First-principles data

| crystal | symmetry | case | functional | remark | surface energy per unit area [J/m^2] |
|---|---|---|---|---|---|
| Ba2SrReO6 | C2/m | (010) surface, 6.0 Å film | HSE03 | doubtful: it includes the strain energy of another functional's geometry | 0.73 |
| Mg6InBi5 | P-1 | (010) surface, film thickness 6.5 Å | DFT-PBEsol | - | 0.52 |
| Mg4SnSb | P4/mmm | (101) surface, film thickness 15.7 Å | PET-OMat-S (machine-learned potential) | - | 0.36 |
| TiPt | Pnma | (001) surface, film thickness 5.4 Å | EAM (force field) | - | 1.91 |
| BaInSb | Pnma | (001) surface, 9.9 Å film | r²SCAN+D3(BJ)-ATM | - | 0.57 |
| Pb3Sn2SeTe4 | I4/mmm | (110) surface, film thickness 12.6 Å | r²SCAN+rVV10 | - | 0.30 |
| Ta2BP | P63/mmc | (11-20) surface, film thickness 8.3 Å | DFT-HSE06 | doubtful: it includes the strain energy of another functional's geometry | 3.42 |
| MgBe2P2 | P-3m1 | (11-20) surface, film thickness 9.1 Å | DFT-HSE06 | - | 0.94 |
| Cs5CuBi2 | R-3m | (11-20) surface, film thickness 16.1 Å | DFT-r2SCAN | - | 0.25 |
| Fe2Pd5 | C2/c | (001) surface, 3.5 Å film | HISS | doubtful: it includes the strain energy of another functional's geometry | 1.57 |
| AgCu | P4/nmm | (001) surface, 14.0 Å film | HISS | doubtful: it includes the strain energy of another functional's geometry | 0.88 |
| MgHgBeS3 | P3m1 | (11-20) surface, film thickness 5.8 Å | r²SCAN+rVV10 | doubtful: it includes the strain energy of another functional's geometry | 0.46 |
| SrFe2P2 | I4/mmm | (101) surface, 10.7 Å film | MACE-MPA-0 (machine-learned potential) | - | 1.46 |
| RbNa2Bi | Pmmn | (010) surface, 10.8 Å film | r²SCAN+rVV10 | - | 0.34 |
| Ru3GeSi2 | P4/mmm | (110) surface, film thickness 6.2 Å | DFT (LDA) | doubtful: it includes the strain energy of another functional's geometry | 1.95 |
| SnTe | P63/mmc | (11-20) surface, 10.8 Å film | DFT-HSE06 | doubtful: it includes the strain energy of another functional's geometry | 0.29 |
| AgCuAu2Sn2 | Cmme | (010) surface, film thickness 19.9 Å | HSEsol | doubtful: it includes the strain energy of another functional's geometry | 0.91 |
| BaTaRhO6 | P312 | (11-20) surface, film thickness 10.5 Å | DFT-PBEsol | doubtful | 0.62 |
| Sr2CaMg3 | P4/mmm | (110) surface, film thickness 11.5 Å | MACE-MPA-0 (machine-learned potential) | - | 0.44 |
| Mn2AlSi | I4/mmm | (100) surface, film thickness 5.6 Å | DFT-HSE06 | doubtful: it includes the strain energy of another functional's geometry | 0.86 |
| Mo6Ni7 | R-3m | (10-11) surface, 4.0 Å film | DFT (LDA) | doubtful: it includes the strain energy of another functional's geometry | 3.36 |
| Mg2ScSn3 | Cmmm | (100) surface, 4.5 Å film | r²SCAN+D3(BJ)-ATM | - | 0.86 |
| SrRu2Ge2 | Fddd | (010) surface, 7.8 Å film | rMS-RPBEl | doubtful: it includes the strain energy of another functional's geometry | 1.59 |
| RuRhPt2Al4 | P4mm | (110) surface, film thickness 10.9 Å | mBEEF | doubtful: it includes the strain energy of another functional's geometry | 1.72 |